ωB97M-V/SMD//B3LYP-D4 predicts that H3O⁺-assisted Ge–O bond scission of Ge(OH)3-OH by aqueous HF (3 additional explicit water molecules, 1 M preassociated etchant, alternative associative pathway, not the lowest path found) (remark: this method missed its lab check) has a Gibbs free energy barrier at 25 °C (largest rise from the reactants or any preceding minimum) of 35.8 kJ/mol.

r²SCAN-D4/SMD//B3LYP-D4 predicts that the wet-etch reaction in which aqueous H3PO4 cleaves the P-O bond of PO(OH)2-OPO(OH)2 (a molecular model of phosphosilicate glass) (3 further explicit waters, etchant at 1 mol/L, a second alternative to the lowest path found, dissociative path) (remark: this method missed its lab check; rough, as a constrained structure stands in for a saddle) has a Gibbs free energy barrier at 25 °C (largest rise from the reactants or any preceding minimum) of 120.4 kJ/mol.

PBE0-D3(BJ)/SMD//B3LYP-D4 predicts that the aqueous cleavage of the Si-N bond of Si(OH)3-NHSiH3 (a cluster model of silicon nitride) by H3PO4 (6 further explicit waters, etchant at 1 mol/L, associative path) (remark: this method missed its lab check; ωB97M-V's Si-N barriers are far below those from measured etch rates) has a Gibbs free energy barrier at 25 °C (largest rise from the reactants or any preceding minimum) of 38.4 kJ/mol and a log10 k (Eyring, per bond, k in s⁻¹, 25 °C, 1 M etchant) of 6.1.

r²SCAN-D4/SMD//B3LYP-D4 gives the aqueous cleavage of the Si-O bond of SiF3-OAl(OH)3⁻ (a cluster model of a silicate of Al) by water (helped by H3PO4) (3 added explicit waters, c(etchant) = 1 mol/L, associative path instead of the lowest path located) (remark: this method missed its lab check; the metal has fewer neighbors than in many solids, so may react far more easily than its film; the metal may hold too few waters; forms with a further bridge, which can be much lower, were left out) a Gibbs free energy barrier at 25 °C (largest rise from the reactants or any preceding minimum) of 42.9 kJ/mol.

LC-ωPBE-D3(BJ)/SMD//B3LYP-D4 gives the aqueous cleavage of the Ge-Ge bond of Ge(OH)2-Ge on an edge of a ten-atom cage cut from germanium and capped with H, as on a (100) face (a cluster model of germanium) by water (direct pathway with no adduct intermediate, in pure water, 3 extra water molecules treated explicitly) (remark: this method missed its lab check; rough, as its top isn't a saddle; ωB97M-V's barriers for Ge and SiGe are far above those from measured etch rates) a Gibbs free energy barrier at 25 °C (largest rise from the reactants or any preceding minimum) of 153.7 kJ/mol and a log10 of the reaction rate per bond in 1/s from the Eyring equation for pure water at 25 °C of -14.1.

ωB97M-V/SMD//B3LYP-D4 predicts that HF-induced B–O bond rupture in aqueous solution for the borosilicate glass model B(OH)2-OSi(OH)3 (2 added explicit waters, c(etchant) = 1 mol/L, associative path instead of the lowest path located) (remark: this method missed its lab check) has a Gibbs free energy barrier at 25 °C (largest rise from the reactants or any preceding minimum) of 58.0 kJ/mol.

LC-ωPBE-D3(BJ)/SMD//B3LYP-D4 gives aqueous-phase scission of the titanium–oxygen bond in Ti(OH)2F-OTi(OH)3 (a molecular model for TiO2) by HCl (3 more waters included explicitly, 1 mol dm⁻³ etchant with its components already associated, metal first takes up the new ligand) (remark: this method missed its lab check; a lower path may exist; the metal has fewer neighbors than in many solids, so may react far more easily than its film; the metal may hold too few waters; ωB97M-V's barriers on metals are below measured ones; forms with a further bridge, which can be much lower, were left out) a Gibbs free energy barrier at 25 °C (largest rise from the reactants or any preceding minimum) of 47.2 kJ/mol and a log₁₀(k_TST/s⁻¹) per bond (25 °C, [preassociated etchant] = 1 M) of 4.5.

ωB97M-V/C-PCM//B3LYP-D4 predicts that the aqueous cleavage of the Ge-Si bond of GeH2(SiH3)-SiH3 (a cluster model of SiGe) by water (4 further explicit waters, in pure water, direct path with no adduct) (remark: this method missed its lab check; a structure keeps a stray imaginary mode; ωB97M-V's barriers for Ge and SiGe are far above those from measured etch rates) has a Gibbs free energy barrier at 25 °C (largest rise from the reactants or any preceding minimum) of 216.4 kJ/mol and a log10 of the reaction rate per bond in 1/s from the Eyring equation for pure water at 25 °C of -25.1.

ωB97M-V/SMD//B3LYP-D4 gives aqueous-phase Si–H bond scission by H2O with NH3 assistance in the Si model cluster Si(SiH3)2F-H (3 additional explicit H₂O, etchant at 1 mol L⁻¹, associative reaction path) (remark: this method missed its lab check) a Gibbs free energy barrier at 25 °C (largest rise from the reactants or any preceding minimum) of 55.0 kJ/mol, a log10 k (Eyring, per bond, k in s⁻¹, 25 °C, 1 M etchant) of 3.2 and a log10 of the dilute-limit bimolecular TST rate constant per bond in M⁻¹ s⁻¹ at 25 °C of 3.2.

ωB97M-V/C-PCM//B3LYP-D4 gives the breaking of the Si-N bond by H2PO4⁻(aq) in SiN_x modeled as the cluster Si(OH)F2-NHSiH3 (3 additional explicit H₂O, etchant at 1 mol L⁻¹, associative reaction path) (remark: this method missed its lab check; ωB97M-V's Si-N barriers are far below those from measured etch rates) a Gibbs free energy barrier at 25 °C (largest rise from the reactants or any preceding minimum) of 26.7 kJ/mol and a log10 k (Eyring, per bond, k in s⁻¹, 25 °C, 1 M etchant) of 8.1.

ωB97M-V/SMD//B3LYP-D4 gives the aqueous cleavage of the Hf-O bond of Hf(OH)3-OZr(OH)3 (a cluster model of doped or mixed HfO2) by HF (3 added explicit waters, c(etchant) = 1 mol/L, via initial addition of the new group to the metal) (remark: this method missed its lab check; the metal has fewer neighbors than in many solids, so may react far more easily than its film; the metal may hold too few waters; ωB97M-V's barriers on metals are below measured ones; forms with a further bridge, which can be much lower, were left out) a Gibbs free energy barrier at 25 °C (largest rise from the reactants or any preceding minimum) of 53.0 kJ/mol and a log10 k (Eyring, per bond, k in s⁻¹, 25 °C, 1 M etchant) of 3.5.

LC-ωPBE-D3(BJ)/SMD//B3LYP-D4 gives the aqueous cleavage of the Zn-O bond of Zn(OH)(H2O)2-OSn(OH)3 (a cluster model of an oxide of In, Ga, Zn or Sn, such as IGZO or ITO) by H3PO4 (3 further explicit waters, etchant at 1 mol/L, a path on which the metal first binds the new group) (remark: this method missed its lab check; the metal has fewer neighbors than in many solids, so may react far more easily than its film; the metal may hold too few waters; ωB97M-V's barriers on metals are below measured ones; forms with a further bridge, which can be much lower, were left out) a Gibbs free energy barrier at 25 °C (largest rise from the reactants or any preceding minimum) of 13.5 kJ/mol and a log10 k (Eyring, per bond, k in s⁻¹, 25 °C, 1 M etchant) of 10.4.